r2SCAN meta-GGA run on Cu2ZrGe2 in Fmmm finished: electronic density of states near the Fermi level (within about 0.4 eV) = 0.307 states/eV per atom, maximum zone-centre phonon frequency ω_max of the modelled cell = 307.7 cm⁻¹
DFT (PBEsol) run on SnPbIn2Rb2 in P4mm, +5.4% shear strain between [001] and [110] finished: lowest optical phonon frequency at Γ (imaginary shown as negative) = 33.41 cm⁻¹
HSE06 hybrid DFT run on ordered W0.5Mo0.5Pt2 in P4/mmm finished: mean atomic volume = 15.1 Å3/atom
HSE06 hybrid DFT run on NiPdGe in P4/nmm, +1.5% biaxial strain in the (110) plane finished: lowest optical phonon frequency at Γ (imaginary shown as negative) = 98.40 cm⁻¹
DFT (PBEsol) run on Al2Ni4ZrSc in P-6m2 finished: elastic stiffness coefficient c33 = 208.5 GPa, elastic stiffness coefficient c44 = 53.05 GPa, polycrystalline Poisson's ratio ν (Hill average) = 0.332, vL (polycrystal) = 5.938 km/s, transverse sound velocity vt of the polycrystalline aggregate = 2.977 km/s, θD from the mean sound velocity = 410.6 K
SevenNet-0 (machine-learned potential) run on ZnMg3Ca in I4mm finished: lowest optical phonon frequency at Γ (imaginary shown as negative) = 107.6 cm⁻¹
HSEsol run on Rh3TaTi2 in P4/mmm finished: mean atomic volume = 14.5 Å3/atom
HISS run on Pt4Zr3P4 in I-42m finished: mean atomic volume = 19.1 Å3/atom
DFT (PBEsol) run on Na2Mg2AsBi in P4mm finished: theoretical minimum vertical band gap = 0.302 eV
DFT-LDA run on NiMn2Cr in Fm-3m (remark: doubtful; without LO-TO splitting) finished: top zone-centre optical mode = 245 cm⁻¹
HSE06 hybrid DFT run on FeLu2KSe6 in R-3 finished: formation energy per atom = -1.10 eV per atom
r2SCAN meta-GGA run on LaPtSbO6 in P312, -0.8% biaxial strain in the (0001) plane finished: lowest optical phonon frequency at Γ (imaginary shown as negative) = 119.0 cm⁻¹, mean high-frequency relative permittivity = 4.495, static refractive index n(0) averaged over directions = 2.120, linear birefringence (e-ray index minus o-ray index) = -0.192